B-substituted InGaZnO4 (R3m, 25% of the Zn sublattice, 3.1×10²¹ cm⁻³), Ga and Zn ordered into separate layers, periodic C_1h impurity centers in the neutral charge state, lattice vectors from r2SCAN before doping, SOC off by DFT (r2SCAN) (remark: not checked against measurements; the host is distorted throughout the cell; another form is close in energy, and other methods may prefer it) → band velocity at the Fermi surface normalized to the undoped band's (corrected for the dopant array's band folding) 0.96, Fermi-surface spectral weight of the unfolded band 86 %, projection of the band onto B atoms at the Fermi surface 0.6 %, replaced-atom character of the undoped band at the Fermi surface 1.9 %
the reaction OH* → H* + O* on Al/Rh-terminated RhAl(110) precovered with 5.9 Al(CH3) per nm², 1.01 nm² cell by harmonic transition-state theory on rev-vdW-DF2 (remark: this method missed its lab check on clean surfaces' barriers; the surface itself rearranges; the layer rearranges into a higher form than its reference, and a lower one may exist; only an estimate, as no saddle converged) → log₁₀ of the forward rate constant k_f (s⁻¹) at 200 °C -3.1, log₁₀ of the forward rate constant k_f (s⁻¹) at 300 °C -0.3, log₁₀ of the forward rate constant k_f (s⁻¹) at 400 °C 1.6
Mg substitution for W at the (114)[1-10] symmetric tilt GB in C11b-type WSi2, Γ = 1/0.82 atoms/nm² by DFT-PBEsol (remark: not checked against measurements) → ΔW_sep per solute atom (Rice-Wang), solute at the most stable site of either fracture surface, negative for embrittlement -1.96 eV
amorphous SiO2 with 4.1 OH groups/nm², C atom (in C8H11O2Si; bonded to 3 H and O; one of 2 alike) of the adsorbed product of the step O-H* + SiPh(OMe)3 → O-SiPh(OMe)2* + MeOH, θ = 0.69 nm⁻² by r2SCAN ΔSCF on r2SCAN+rVV10 geometries (remark: not checked against measurements; one small patch, and a learned potential made the glass; the surface is metastable, as it has a lower form; the product may have lower forms) → carbon 1s core-level binding-energy shift relative to C bonded to 3 H and O in gaseous C6H5Si(OCH3)3 0.29 eV
reaction Ir(MeCp)(cod)* → Ir(cyclo[CCH2CH2CHCHCH2CH2CH])(MeCp)* + H* on Ir(211) precovered with 5.5 H per nm², 1.82 nm² cell, cod: 1,5-cyclooctadiene by rev-vdW-DF2 (remark: this method missed its lab check on clean surfaces' barriers; an adsorbate's ring lies on the surface, and has nearly left its metal; the barrier may be far too high, as the path may not begin at the reactant's lowest pose) → transition-state energy relative to the adsorbed reactant 0.64 eV
amorphous Ga-Zn oxide (Ga:Zn = 1:2), O atom (neighbours Ga at 1.81 Å (which has 3 O), Ga at 1.85 Å (4 O), Zn at 1.92 Å (3 O); 2.54 Å from the defect) at an O vacancy (charge 0; the missing O was bonded to 3 Ga and 1 Zn; nearest metals Ga at 1.6 Å, Ga at 1.7 Å, Ga at 2.1 Å, Zn at 2.4 Å and Ga at 3.1 Å) by LAK with a full core hole on r2SCAN geometries (remark: such values missed their lab check; a learned potential made the glass) → O K-edge onset energy relative to that of the same atom in the defect-free cell -0.57 eV, O K-edge XAS centroid shift vs. the same atom in the defect-free structure -0.03 eV
amorphous In-Ga-Zn oxide (In:Ga:Zn = 3:2:1), Ga atom (with a share of the trapped electrons; neighbours O at 1.89, 1.91 and 1.91 Å; nearest metal In at 2.68 Å; 1.81 Å from the defect) at an O vacancy holding one H (charge -1; as H on metal; the missing O was bonded to 1 In, 2 Ga and 1 Zn; nearest metals Ga at 1.8 Å, In at 1.9 Å, Ga at 2.3 Å, Zn at 2.3 Å and Ga at 3.5 Å) by LAK on r2SCAN geometries (remark: such values missed their lab check; a learned potential made the glass; metals trap two of the electrons, and in HSE06 such forms are almost never as stable as charge +1) → ⁷¹Ga quadrupolar coupling constant C_Q -18.6 MHz, EFG asymmetry parameter η 0.43
Ti(NH2)2I2 + NH3 → Ti(NH2)3I + HI protolysis transition state in the gas phase, singlet-state reaction by ωB97X-D3(BJ) → magnitude of the imaginary vibrational frequency 224 cm-1, overall charge on the first reactant's atoms by Hirshfeld (stockholder) partitioning -0.04 e